When polar orthorhombic (Pca21) HfO2 with Sr on 6.25% of the cation sites and compensating vacancies on 3.12% of the O sites, with the dopants filling adjacent cation planes in turn, normal to the polar phase's b axis (zero stress, Hf30Sr2O62 supercell, lowest-energy unconstrained polarization switching path found for 32 formula units) is calculated with HSE06 on r²SCAN+rVV10 geometries (remark: not checked against measurements; may be too low), the ΔEsw (switching barrier) is 40.4 meV per formula unit. We ran rev-vdW-DF2 on the NiAl(100) slab with one Ge atom substituted at the Ni site 4.3 Å below its Al-terminated surface (remark: run without spin, though it may be magnetic) and found that its height of Ge relative to the top atomic plane of the clean surface is -4.11 Å, its off-site displacement of Ge is 0.19 Å, its minimum Ge–Ni interatomic distance is 2.54 Å, its minimum Ge–Al interatomic distance is 2.63 Å, its AIM atomic charge q_Ge is -1.30 e and its maximum host-atom displacement Δr_max is 0.33 Å. When an Al_Nb center in ferroelectric LiNbO3 (R3c, rhombohedral) is calculated with r²SCAN (remark: this charge state isn't settled), the Al local moment for q = +3 (PAW sphere) is 0.00 Bohr magnetons and the Al local moment for q = +1 (PAW sphere) is 0.00 Bohr magnetons. When GaLiMg2 (Fm-3m, cubic) (r2SCAN-relaxed structure) is calculated with r²SCAN, the ρ₀ × λ, isotropic constant electron mean free path is 24.0 ×10⁻¹⁶ Ω m². When gaseous OsH3 (name: osmium trihydride) is calculated with ωB97M-V//ωB97X-D3(BJ), the Os 5d weight in the hole orbital created by vertical ionization is 100 % and the RMS radius of the orbital vacated by vertical ionization is 1.1 Å. When the reaction O-H* + MoOCl4 → O-MoCl4(OH)* on α-cristobalite SiO2(101) with 4.9 single silanols per nm² (1.63 nm² cell) is calculated with r²SCAN+rVV10 (remark: not checked against measurements), the ΔEr for forming the adsorbed products from the non-interacting reactants is -0.40 eV. We ran RPBE + defect scattering theory on an O_i center in Al2Lu (Fd-3m, cubic) (remark: not checked against measurements) and found that its residual resistivity increase per at.% of defects, dilute limit is 23.3 μΩ cm per at.%. We ran optB88-vdW//rev-vdW-DF2 on TaNI2* → TaI2* + N* on ε-TaN(10-11) (N-terminated) (remark: this method puts whole depositions too far uphill) and found that its reaction energy at infinite separation of the adsorbed species is 1.06 eV. When a La_Ti center in rhombohedral BaO3Ti is calculated with DD-RSH-CAM (remark: a lower state may be missing; this method missed its lab check on levels), the FWHM at 300 K of the luminescence from electron capture by a centre of charge 0 is 0.71 eV. We ran PBE0-D3(BJ)/SMD//B3LYP-D4 on the aqueous cleavage of the Si-H bond of Si(GeH3)2(SiH3)-H (a cluster model of SiGe) by HF (3 further explicit waters, etchant at 1 mol/L, associative path) (remark: this method missed its lab check; in ωB97M-V/SMD it lies below a neighboring minimum, so is no barrier from that side) and found that its Gibbs free energy of the first transition state (Si-F bond formation and 2 H transfers) relative to the separated reactants at 25 °C is 79.2 kJ mol⁻¹. We ran r²SCAN-D4//ωB97X-D3(BJ) on the gas-phase electron-impact dissociative ionization e + CF3O → COF2⁺ + F + 2e (parent molecule: trifluoromethoxy radical) (remark: not checked against measurements) and found that its minimum energy thermochemically required for the reaction at 0 K is 13.86 eV. When the O_i-O_i complex in monoclinic Ga2O3 (charge -1, spin 1/2, about Ci symmetry, nucleus: O with 4 Ga at 1.98 to 2.13 Å, 2.34 Å from the atom with the most spin, mean of 2 alike) is calculated with PBEsol on HSE06 geometries (remark: this charge is never the stable one), the isotropic part of the ¹⁷O hyperfine tensor is -15.7 MHz, the anisotropic ¹⁷O hyperfine coupling constant b (A∥ = a + 2b) is -8.44 MHz, the ¹⁷O quadrupole coupling constant is -1.18 MHz and the Voronoi atomic spin population ρ is 0.049 electrons. We ran rev-vdW-DF2 on CNH adsorbed on Co/Si-terminated CoSi(100) (remark: this method missed its lab check) and found that its energy of formation from CH4(g), NH3(g) and H2(g) is 1.68 eV. We ran optB88-vdW//rev-vdW-DF2 on H transfer from adsorbed CH3OH to adsorbed acac, giving Hacac* + CH3O*, on Mo(110) (Hacac: acetylacetone (enol), acac: acetylacetonate) (remark: the same calculation in rev-vdW-DF2 missed its lab check; a lower minimum lies just before the saddle) and found that its activation energy Ea (reference: reactants adsorbed separately) is 0.17 eV. When thermal ALD of TaSi2 on Si-terminated TaSi2(10-12) from TaCl5, then SiH3N(CH3)2 (doses: 10 Pa for 2 s then 100 Pa for 10 s, with 5 s purges) is calculated with a mean-field microkinetic model on r²SCAN+rVV10//rev-vdW-DF2 (worse than guessing on published processes) (remark: this model missed its lab check; some by-products' volatility is assumed; saturation is unsure, as dense layers rebuild the surface; self-limited growth, with solid SiC favoured), the net growth per cycle (GPC) of Si at 400 °C is 5.1 atoms/nm² and the net growth per cycle (GPC) of Ta at 400 °C is 2.5 atoms/nm². When an O atom (bonded to 1 In, 1 Ga and 2 Zn; 3.75 Å from the defect) at an O vacancy (charge +2; the missing O was bonded to 2 In and 1 Ga; nearest metals In at 2.2 Å, Ga at 2.5 Å, In at 2.5 Å, Zn at 3.4 Å and In at 3.9 Å) in amorphous phase of In-Ga-Zn-O with 1:1:2 cation stoichiometry is calculated with HSE06 on r²SCAN geometries (remark: such values missed their lab check; a learned potential made the glass; includes a lasting rearrangement of the glass), the NQCC C_Q for ¹⁷O is -2.12 MHz.